Simulation summary

Task: estimate the r2SCAN result for PbAgDy (space group P6_3mc).
Answer: electrons per atom (filled shells, Pb 6p) 3.3 and band centre from the Fermi level (filled shells, Pb 6p) -2.61 eV

Task: estimate the r2SCAN result for SnCaRb2O4 (space group I-4).
Answer: electrons per atom (filled shells, O 2p) 5.2 and band centre from the valence band top (filled shells, O 2p) -0.82 eV

Task: estimate the r2SCAN result for Y3O8Se2Cl (space group Pnma).
Answer: electrons per atom (filled shells, Y 4d) 1.2, band centre from the valence band top (filled shells, Y 4d) -2.51 eV, electrons per atom (filled shells, Se 4p) 2.1, band centre from the valence band top (filled shells, Se 4p) -4.79 eV, electrons per atom (filled shells, Cl 3p) 5.5 and band centre from the valence band top (filled shells, Cl 3p) -1.73 eV

Q: What does r2SCAN give for Zn2CeBaSi2 (space group P-3m1)?
A: The electrons per atom (filled shells, Zn 3d) is 9.9, the band centre from the Fermi level (filled shells, Zn 3d) is -7.57 eV, the electrons per atom (filled shells, Si 3p) is 3.8 and the band centre from the Fermi level (filled shells, Si 3p) is -2.20 eV.